RuCo₂Ni₃Al₆ (P2/m) was studied in HSE06, where its DOS near E_F (about ±0.4 eV) equals 0.262 states/eV per atom, its spin polarisation near the Fermi level equals 0.54 % and its largest local magnetic moment (spin contribution) equals 1.371 Bohr magnetons.
BeZn₂S₃ (Imm2) was studied in r2SCAN (remark: doubtful), where its electron band mass equals 0.25 m_e.
Within HSE06, the ordered Sc₂Ga₀.₅Al₀.₅N(11-20) surface (P-6m2) (8.0 Å thin film) is found to have a DOS near E_F (about ±0.2 eV) of 0.450 states/eV per atom.
Ti₃CrN₄ (R-3m) was studied in PBEsol, where its elastic modulus C13 equals 186.2 GPa, its elastic modulus C33 equals 481.0 GPa, its elastic modulus C44 equals 219.1 GPa, its largest local magnetic moment (spin contribution) equals 1.939 Bohr magnetons, its Poisson's ratio (Hill) equals 0.233 and its longitudinal wave velocity of the polycrystalline aggregate equals 9.799 km/s.
Within r2SCAN, fluorite-type CoSi₂ is found to have an a of 5.313 Å, a D_calc of 5.098 g cm⁻³, an average nearest-neighbour interatomic distance of 2.300 Å and a mean separation ⟨d⟩ between silicon and its 4 closest neighbors of 2.300 Å. Experiment gives it a = 5.376 Å (fluorite type) and a density of 4.9 g/cm³ (300 K).
A neutral V_In center (site 2 of 5) in In₅Ga₂As₇ (R3m) (42-atom supercell, elemental reference states) was studied in PBEsol (remark: doubtful: it relaxed to a cell whose proportions differ from the given one's by over 8%), where its formation enthalpy equals 3.04 eV.
Within PBEsol, the (110) surface of MgSc3Pd2 (P4/mmm) (4.7 Å film) is found to have a vacuum work function of 3.56 eV.
Within r2SCAN, a neutral Rh_Ca center in Ca₂RhZn₃ (R-3m) (cell size N_atoms = 24) is found to have a mean radial displacement of the defect's first coordination shell (positive outward) of -0.089 Å and a maximum displacement of a host atom from its unrelaxed position of 0.370 Å.